With DFT (r2SCAN), we obtain for WRh6Pt (C2/m) a real part of the dielectric constant at a wavelength of 633 nm of -23 and an Im(ε) at 633 nm of 38.
With DFT (r2SCAN), we obtain for Co$_{3}$LaZn$_{2}$ (P6/mmm) a real part of the dielectric constant at a wavelength of 633 nm of -0.10 and an Im(ε) at 633 nm of 17.
Calculations on SbTbZr (I4/mmm) with r2SCAN+rVV10 yield a real part of the dielectric constant at a wavelength of 633 nm of 3.2 and an Im(ε) at 633 nm of 14.
With DFT (r2SCAN), we obtain for CoMo$_{2}$Rh (Pmmm) a real part of the dielectric constant at a wavelength of 633 nm of -5.8 and an Im(ε) at 633 nm of 40.
Calculations on TaWFe4 (F-43m) with DFT (r2SCAN) yield a real part of the dielectric constant at a wavelength of 633 nm of 4.0 and an Im(ε) at 633 nm of 32.
Calculations on In$_{6}$PdSb$_{2}$ (P$\bar{6}$2m) with r2SCAN+rVV10 yield a real part of the dielectric constant at a wavelength of 633 nm of -26 and an Im(ε) at 633 nm of 30.
With DFT (r2SCAN), we obtain for NiAsP (P213) a real part of the dielectric constant at a wavelength of 633 nm of 22 and an Im(ε) at 633 nm of 33.
With DFT (r2SCAN), we obtain for CoHf$_{2}$Nb (P4/mmm) a real part of the dielectric constant at a wavelength of 633 nm of -3.8 and an Im(ε) at 633 nm of 24.
Calculations on Sr3CaNi (Pm-3m) with DFT (r2SCAN) yield a real part of the dielectric constant at a wavelength of 633 nm of -7.7 and an Im(ε) at 633 nm of 7.5.
Calculations on Ag$_{3}$Ga$_{2}$Sn$_{2}$ (P$\bar{1}$) with DFT (r2SCAN) yield a real part of the dielectric constant at a wavelength of 633 nm of -24 and an Im(ε) at 633 nm of 18.
Calculations on Ge$_{2}$Rh$_{2}$Sc (I4/mmm) with DFT (r2SCAN) yield a real part of the dielectric constant at a wavelength of 633 nm of 2.0 and an Im(ε) at 633 nm of 18.
Calculations on GaNi$_{5}$Zn$_{2}$ (I4/mmm) with DFT (r2SCAN) yield a real part of the dielectric constant at a wavelength of 633 nm of -9.9 and an Im(ε) at 633 nm of 16.
With DFT (r2SCAN), we obtain for TaAs (I41md) a real part of the dielectric constant at a wavelength of 633 nm of 11 and an Im(ε) at 633 nm of 19.
Calculations on Sr2Ir (C2/m) with DFT (r2SCAN) yield a real part of the dielectric constant at a wavelength of 633 nm of 1.6 and an Im(ε) at 633 nm of 11.
With DFT (r2SCAN), we obtain for La2Ni4SbP3 (P-4m2) a real part of the dielectric constant at a wavelength of 633 nm of 3.5 and an Im(ε) at 633 nm of 15.
Calculations on As$_{2}$AuBa$_{2}$ (C2/m) with r2SCAN+rVV10 yield a real part of the dielectric constant at a wavelength of 633 nm of 11 and an Im(ε) at 633 nm of 13.